DFT results

Crystal; System; Functional; Remark; Result
bare Mo(110) slab; "reaction Mo(PhEt)2 → C16H19Mo* + H* (by C-H scission; Mo(PhEt)2 = bis(ethylbenzene)molybdenum) at a full inhibitor layer of butylphosphonic acid (bound by BuPO3H2 → PC4H10O3* + ½ H2; 5.9 per nm²), less one molecule per cell,, simulation cell cross-section 1.54 nm²"; r2SCAN+rVV10; "not checked against measurements; a structure isn't fully relaxed; from a constrained structure, not a true saddle; the reference layer relaxed to a lower form"; "apparent barrier (transition state vs. separated reactants) 4.39 eV; activation energy E_a referenced to the adsorbed state 4.96 eV; shift of the transition-state energy by the inhibitor, inhibited less uninhibited surface, each at its best site 7.92 eV"
short-circuited Al(111)/wurtzite AlN(0001)/Al(111) capacitor; 10 cation planes thick, fcc Al strained to fit the film, abrupt single-domain model, at the interface that the polarization points toward; r2SCAN+rVV10; "not checked against measurements; an electrode reconstructed"; "interplanar distance from the film's interfacial cation layer to the nearest electrode plane 2.59 Å; vertical buckling in the electrode's terminating layer at the interface 0.16 Å; Bader charge per unit area of the electrode half nearer the interface -3.35 e/nm²; average atoms-in-molecules (AIM) charge q(N) of the film's outermost nitrogen -2.41 e; height of the film's outermost N atom relative to its last cation plane -0.59 Å"
clean Ge(001)-(2×1) surface; "reaction SiH4(g) → SiH3* + H* (dissociative adsorption; SiH3 goes to the Sn atom and H to the Ge atom) at neighbouring atoms of two dimers in one row (bare Ge and bare Sn), periodic surface cell, 2.56 nm²"; rev-vdW-DF2//r2SCAN+rVV10; not checked against measurements; "reactant adsorption energy (negative if bound) -0.28 eV; E(product) − E(separated reactants) -0.62 eV"
amorphous 1:1:4 indium-gallium-zinc oxide; "Zn atom (bonded to 5 O; to 4 O without the defect; 2.60 Å from the defect) at interstitial H (charge -1; as a hydroxyl; nearest metals Zn at 2.4 Å, Zn at 2.6 Å, Zn at 2.6 Å, Ga at 2.7 Å and In at 2.7 Å)"; r2SCAN; "such values missed their lab check; a learned potential made the glass; the structure isn't a minimum in HSE06; it may ionize in a larger cell; metals trap two of the electrons, and in HSE06 such forms are almost never as stable as charge +1"; "QCC C_Q for Zn-67 -20.3 MHz; EFG asymmetry parameter η 0.49"
zinc blende Si₀.₅Ge₀.₅; phosphorus hopping between interstitial positions, an ordered alloy, path: the lowest for long-range travel, charge -1; PBEsol; not checked against measurements; diffusion barrier 0.58 eV
vacuum-separated HfO₂ (001) slab containing 6 cation planes and constructed from the non-centrosymmetric orthorhombic structure (space group Pca2_1); polar axis ∥ c, 1×2 cell (52 Å²), per cell: 2 OH⁻ added on the (+) face, as many H⁺ on the (−) face, 2 mid-film Hf replaced by Al, 1 O vacancy; LDA on r2SCAN+rVV10 geometries; "not checked against measurements; the doped film is only metastable"; energy to dissolve Al from α-alumina, with the displaced host cations forming monoclinic HfO₂ 1.140 eV per Al
amorphous 1:4:1 indium-gallium-zinc oxide; "Ga atom (bonded to 4 O; 2.39 Å from the defect) at interstitial H (charge -1; as a hydroxyl; nearest metals Ga at 2.4 Å, In at 2.4 Å, Ga at 2.6 Å, Ga at 2.7 Å and Ga at 3.3 Å)"; r2SCAN; "not checked against measurements; a learned potential made the glass; metals trap two of the electrons, and in HSE06 such forms are almost never as stable as charge +1; includes a lasting rearrangement of the glass; without the cell's charged background, about 0.2 eV higher per unit of positive charge; with the core hole its sign may differ"; "initial-state chemical shift of the Ga 1s binding energy from its mean in the defect-free film 0.18 eV; initial-state ΔBE(Ga 1s) vs. the same atom without the defect 0.46 eV"
6-cation-layer free-standing (001) slab of α-PbO₂-structured GeO₂ (Pbcn); orientation given in the axes of a 4.3 × 5.3 × 4.8 Å cell, both faces clean; one-shot HSE06 on r2SCAN+rVV10 orbitals and geometries; not checked against measurements; "surface energy per unit area (mean of both faces) 1.31 J/m²; relative energy with respect to the bulk rutile phase (P42/mnm) 426.9 meV per cation; parent-crystal energy referenced to the bulk P42/mnm rutile phase 115 meV per cation"